[r2SCAN] NbSiSe (space group P4/nmm), ultrathin sheet, 1 layer: density of states within about 0.2 eV of the Fermi level = 0.365 states/eV per atom
[r2SCAN] ScZr₂Zn₅(100) surface (space group I4/mmm), 8.9 Å film: density of states within about 0.2 eV of the Fermi level = 0.694 states/eV per atom
[vdW-DF2] LaPt₂ZnSi(100) surface (space group P4/nmm), 8.4 Å film: density of states within about 0.2 eV of the Fermi level = 0.644 states/eV per atom
[HSE06] MoPt₂(110) surface (space group Immm), 6.8 Å film: density of states within about 0.2 eV of the Fermi level = 0.559 states/eV per atom
[r2SCAN] IrPtGe₂(001) surface (space group P2₁/m), 6.2 Å film: density of states within about 0.2 eV of the Fermi level = 0.391 states/eV per atom
[r²SCAN+SOC] InSnSb(112̄0) surface (space group R3m), 4.2 Å film (remark: doubtful): density of states within about 0.2 eV of the Fermi level = 0.407 states/eV per atom
[PBEsol] Ti6Bi2P, (10-10) film, about 12 Å thick (on the ordered crystal's own axes) (remark: doubtful: the average over energy may be far from the value at the Fermi level itself, and can even change the other way): density of states within about 0.2 eV of the Fermi level = 0.879 states/eV per atom
[r2SCAN] CaZn(112̄0) surface (space group R3̄m), 4.3 Å film: density of states within about 0.2 eV of the Fermi level = 0.940 states/eV per atom
[r2SCAN] rock-salt InSe(001) surface (space group Fm3̄m), 8.7 Å film: density of states within about 0.2 eV of the Fermi level = 0.390 states/eV per atom
[r2SCAN] Fe₄CoPdNi₂ (space group I4mm): density of states within about 0.2 eV of the Fermi level = 0.797 states/eV per atom, spin polarisation near the Fermi level = -66.87 %, shear modulus (Hill average) = 60.74 GPa, Young's modulus (Hill average) = 163.9 GPa, elastic constant C11 = 218.6 GPa, elastic constant C12 = 142.1 GPa
[HSE06+D3(BJ)] NbMoS₃Se (space group Pm), ultrathin sheet, 1 layer: density of states within about 0.2 eV of the Fermi level = 0.331 states/eV per atom
[HSE06] Sr₂Ga₃ (space group Cmcm): density of states within about 0.2 eV of the Fermi level = 0.428 states/eV per atom
[HSEsol+SOC] BaAu₃Si (space group I4mm): density of states within about 0.2 eV of the Fermi level = 0.336 states/eV per atom
[PBEsol] MoCoGa (space group I4mm): density of states within about 0.2 eV of the Fermi level = 0.650 states/eV per atom, mean Fermi velocity = 2.772 10⁵ m/s, spin polarisation near the Fermi level = 26.28 %, shear modulus (Hill average) = 94.55 GPa, Young's modulus (Hill average) = 248.2 GPa, elastic constant C11 = 344.3 GPa
[r2SCAN] ThAu₂Si₂(100) surface (space group I4/mmm), 8.6 Å film: density of states within about 0.2 eV of the Fermi level = 0.461 states/eV per atom
[r2SCAN] CaNbBi₂O₈(010) surface (space group Cmmm), 3.6 Å film: density of states within about 0.2 eV of the Fermi level = 0.527 states/eV per atom
[HSE06] RhPtGe₂(010) surface (space group Pmn2₁), 16.6 Å film: density of states within about 0.2 eV of the Fermi level = 0.318 states/eV per atom
[HSE06] Ag₂Cu₃Al₈(110) surface (space group Cmmm), 13.7 Å film: density of states within about 0.2 eV of the Fermi level = 0.275 states/eV per atom
[r2SCAN] BaMg₂Zn₂Ge₂(112̄0) surface (space group R3̄m), 8.9 Å film (remark: doubtful): density of states within about 0.2 eV of the Fermi level = 0.360 states/eV per atom
[PBEsol] CaLa₂Ru(100) surface (space group C2/m), 12.6 Å film: density of states within about 0.2 eV of the Fermi level = 0.759 states/eV per atom
[PBEsol] La3Zn2Ga (space group Cmmm), (100) surface, 10.5 Å film: density of states within about 0.2 eV of the Fermi level = 0.843 states/eV per atom
[PBEsol] TaMo(100) surface (space group P4/nmm), 9.6 Å film (remark: doubtful): density of states within about 0.2 eV of the Fermi level = 0.966 states/eV per atom
[TM] Mg₃Ge₂(100) surface (space group P4₃2₁2), 8.0 Å film: density of states within about 0.2 eV of the Fermi level = 0.209 states/eV per atom
[HSE12] Rh₃Cu(112̄0) surface (space group P6̄m2), 6.7 Å film: density of states within about 0.2 eV of the Fermi level = 0.703 states/eV per atom
[PBEsol] TiTa(100) surface (space group Cmmm), 9.3 Å film: density of states within about 0.2 eV of the Fermi level = 1.762 states/eV per atom
[HSE06] MgRu2Al3 (space group P4/mmm), (101) surface, 11.7 Å film: density of states within about 0.2 eV of the Fermi level = 0.269 states/eV per atom
[vdW-DF-C09] Nb₂MoNi(110) surface (space group P4/mmm), 9.1 Å film (remark: doubtful): density of states within about 0.2 eV of the Fermi level = 0.904 states/eV per atom
[rVV10] Cu3Si, (0001) film, about 8 Å thick, with Au for the outermost Cu: density of states within about 0.2 eV of the Fermi level = 0.335 states/eV per atom
[r²SCAN+SOC] Hf₂Rh₂Au(100) surface (space group P4/mbm), 11.0 Å film (remark: doubtful): density of states within about 0.2 eV of the Fermi level = 0.501 states/eV per atom
[LDA] ScSbSe(110) surface (space group P4/nmm), 13.4 Å film (remark: doubtful): density of states within about 0.2 eV of the Fermi level = 0.522 states/eV per atom
[r2SCAN] Pt₅Cu₂Ga(100) surface (space group Pbam), 8.1 Å film: density of states within about 0.2 eV of the Fermi level = 0.801 states/eV per atom
[r2SCAN] ScMnPt₂ (space group I4/mmm): density of states within about 0.2 eV of the Fermi level = 0.334 states/eV per atom, mean Fermi velocity = 6.272 10⁵ m/s, spin polarisation near the Fermi level = -20.30 %, largest spin moment on one atom = 4.233 μB